Calculated properties

| crystal | space group | case | method | remark | result |
|---|---|---|---|---|---|
| polar orthorhombic (Pca21) HfO2 with Gd on 12.5% of the cation sites and Nb on 12.5% of the cation sites | - | stress-free, one quasi-random Hf24Gd4Nb4O64 cell | hybrid DFT (HSE06) | not checked against measurements | lattice constant a 5.285 Å; lattice constant b 5.068 Å; lattice constant c 5.099 Å |
| gas-phase reaction SiH2(CO) → SiH2 + CO | - | - | PBE0-D3(BJ) | not checked against measurements | bond dissociation enthalpy at 298 K 137.1 kJ/mol; reaction entropy at 298 K and 1 bar 134 J/(mol K) |
| MgO | Fm-3m | B on Mg's site next to B on Mg's site, charge 0, C2 symmetry, atom: the other of the defect's two B, with 3 O, 1 B and 3 Mg as neighbours | DFT (r2SCAN) | the structure may be metastable in r2SCAN | on-site force constant (stiffest axis, with all other atoms held) 47.3 eV/Å²; on-site force constant (middle axis, with all other atoms held) 19.5 eV/Å²; on-site force constant (softest axis, with all other atoms held) 13.9 eV/Å² |
| MoO(OH)Br2* → MoOBr2* + OH* on Si-terminated tetragonal MoSi2(112) | - | - | harmonic transition-state theory on rev-vdW-DF2 | this method missed its lab check on barriers; the surface itself rearranges | log10 of the forward rate constant in s⁻¹ (200 °C) 11.4; log10 of the forward rate constant in s⁻¹ (300 °C) 11.6; log10 of the forward rate constant in s⁻¹ (400 °C) 11.8; log10 of the backward rate constant in s⁻¹ (300 °C, per site at unit coverages) 5.0 |
| a-InGaZnO (In:Ga:Zn = 1:2:1) | - | In atom (neighbours O at 2.10, 2.16, 2.21, 2.22, 2.25 and 2.34 Å; nearest metal Zn at 2.92 Å; 2.89 Å from the defect) at interstitial H (charge 0; as H on metal; nearest metals Zn at 1.7 Å, Ga at 2.5 Å, Ga at 2.8 Å, Ga at 2.9 Å and In at 2.9 Å) | HSE06 on r2SCAN geometries | a learned potential made the glass; this form is never the stable one in HSE06 | net s spin on the atom (in its PAW sphere) -0.001 electrons; net p spin on the atom (in its PAW sphere) -0.002 electrons; net d spin on the atom (in its PAW sphere) -0.001 electrons |
| bare, unpassivated amorphous Al2O3 | - | surface Al atom (bonded to 3 O, and to S of the adsorbate; 0.2 Å below the adsorbate-free surface's top heavy atom) beside intact adsorbed H2S, coverage 0.90 per nm² | PBEsol ΔSCF on r2SCAN+rVV10 geometries | its lab check passed, but had no case like this; one small patch, and a learned potential made the glass; its calibration, in a metal, may not carry over; at best metastable, as a reacted form is lower | core-level Al 2p3/2 binding energy (from the vacuum level of the adsorbate-free surface, calibrated to one measured line) 79.29 eV |
| polar orthorhombic (Pca21) ZrO2 with Sr on 3.12% of the cation sites and compensating vacancies on 1.56% of the O sites | - | (111) film at -3% biaxial strain, one quasi-random Zr31SrO63 cell, single domain, axis 1 the long one and 3 along the polarization as counted from fluorite | r2SCAN+rVV10 | not checked against measurements | piezoelectric constant e33 -3.00 C/m²; piezoelectric constant e31 -1.25 C/m²; piezoelectric constant e32 -2.65 C/m²; piezoelectric constant e15 -0.13 C/m²; piezoelectric constant e24 0.71 C/m² |
| reaction 3 IrCl(CO)3(g) + 13/4 Si2H6(g) → Ir3Si5(s) + 3/2 SiCl2(g) + 9 CO(g) + 39/4 H2(g) | - | - | ωB97M-V with measured sublimation enthalpies and rev-vdW-DF2's formation energy of the solid | this method missed its lab check | reaction enthalpy at 298 K -3.25 eV |
| SiMe3(OMe) adsorbed on dried amorphous SiO2, with strained, exposed Si and 1.4 free OH per nm² | - | coverage 0.69 per nm², intact | RPA@PBEsol//r2SCAN+rVV10 | not checked against measurements; one small patch, and a learned potential made the glass; the surface is metastable, as it has a lower form | adsorption energy (negative if bound) -1.34 eV |
| β-Si3N4(0001) with 6.0 OH and 6.0 NH per nm² | - | reaction O-H* + HfCpCl3 → O-HfCl3* + CpH (HfCpCl3 = trichloro(cyclopentadienyl)hafnium), 1.50 nm² cell | HSE06-D3(BJ)//r2SCAN+rVV10 | r2SCAN+rVV10 missed its lab check on barriers; includes a surface proton's move; the slab has a lower form | activation barrier (from the adsorbed state) 1.82 eV |
| amorphous MoO3 with 4.1 OH per nm² (a model of molybdenum's native oxide) | - | reaction Ru(C6H6)(chd) → C12H13Ru* + H* (by C-H scission; Ru(C6H6)(chd) = (benzene)(1,3-cyclohexadiene)ruthenium), 1.46 nm² cell | HSE06-D3(BJ)//r2SCAN+rVV10 | not checked against measurements; one patch of a glass that a learned potential made | reaction energy (from the separated reactants to the adsorbed products) -1.30 eV |
| rutile TiO2 | - | (111) film strained 25% of the way to the lattice of RhO2, space group C2/m, the ideal rutile cell's axes a ≤ b, single domain at 0 K and fixed strain | r2SCAN+rVV10 with its own Born charges and ε∞ | this method missed its lab check; its symmetry isn't settled; undoped rutile TiO2 comes out much too soft | static permittivity along a 230; static permittivity along b 230; static permittivity along c 380 |
| polar orthorhombic (Pca21) HfO2 with Nd on 6.25% of the cation sites and compensating vacancies on 1.56% of the O sites | - | (111) film at -2% biaxial strain, one quasi-random Hf30Nd2O63 cell | r2SCAN+rVV10 | not checked against measurements | mean static permittivity (at fixed strain) 21.0; static permittivity normal to the film (at fixed strain) 22.9; mean optical permittivity 4.70; static permittivity along the long axis a (at fixed strain) 18.7; static permittivity along b (at fixed strain) 21.8; static permittivity along the polar axis c (at fixed strain) 22.7 |
| thermal ALD recipe for Mo on Mo(110) (Mo(acac)3 dose, purge, H2 dose, purge) | - | doses: 10 Pa for 2 s then 100 Pa for 10 s, with 5 s purges, acac: acetylacetonate | a mean-field microkinetic model on optB88-vdW//rev-vdW-DF2 (worse than guessing on published processes) | this model missed its lab check; the precursor already loosens a ligand as it lands; the model has no sink for the precursor's carbon, so any that stays limits growth; no growth of Mo, with solid MoC favoured; that may be false, as this functional puts deposition too far uphill | net Mo growth per cycle (200 °C) 0.00 atoms/nm² |
| TaCl5 on bare C54-phase TiSi2(001) | - | coverage 0.64 per nm², intact | optB88-vdW | not checked against measurements; the thin slab distorts; the surface is metastable, as it has a lower form; at best metastable, as a reacted form is lower in r2SCAN+rVV10 | adsorption energy (negative if bound) -4.85 eV |
| gaseous (3-aminopropyl)triethoxysilane (APTES) | - | C atom (bonded to 2 H and 2 C), isolated molecule | r2SCAN+rVV10 | - | shortest bond length C-H 1.09 Å; longest bond length C-H 1.10 Å; shortest bond length C-C 1.52 Å; longest bond length C-C 1.53 Å |